Calculated properties

We ran TASK on r2SCAN geometries on Nb-doped SnO2 (P42/mnm, 3.12% of Sn sites substituted, 8.6×10²⁰ cm⁻³) (periodically repeated neutral dopants, lattice constants fixed at the undoped r2SCAN values, no SOC) (remark: not checked against measurements; dopant states pin the Fermi level, so the carrier count is an estimate) and found that its mean energy of the second-lowest majority-spin Nb d level in the conduction band (above the valence band edge) is 4.74 eV, its bottom of the second-lowest majority-spin Nb d level in the conduction band (above the valence band edge) is 4.52 eV, its top of the second-lowest majority-spin Nb d level in the conduction band (above the valence band edge) is 4.89 eV, its filling of the second-lowest majority-spin Nb d level in the conduction band is 0.0 % and its share on Nb of the second-lowest majority-spin Nb d level in the conduction band is 69 %.
When R3m InGaZnO4 with 25% of the Ga atoms replaced by Nb (3.1×10²¹ cm⁻³) (Ga and Zn ordered into separate layers, periodic C1h impurity centers in the neutral charge state, lattice vectors from r2SCAN before doping, SOC off) is calculated with TASK on r2SCAN geometries (remark: not checked against measurements; another form is close in energy, and other methods may prefer it; its carriers are neither clearly free nor bound), the mean energy of the second-lowest majority-spin Nb d level in the conduction band (above the valence band edge) is 4.67 eV, the bottom of the second-lowest majority-spin Nb d level in the conduction band (above the valence band edge) is 4.29 eV, the top of the second-lowest majority-spin Nb d level in the conduction band (above the valence band edge) is 5.40 eV, the filling of the second-lowest majority-spin Nb d level in the conduction band is 0.0 % and the share on Nb of the second-lowest majority-spin Nb d level in the conduction band is 64 %.